r2SCAN run on Ga3RhY in Pm-3m, No. 221 finished: real part of the relative permittivity at 633 nm = 7.5, dielectric loss factor ε″ at 633 nm wavelength = 20
r2SCAN run on Ni4GaSi in Pmc21 finished: real part of the relative permittivity at 633 nm = -6.2, dielectric loss factor ε″ at 633 nm wavelength = 17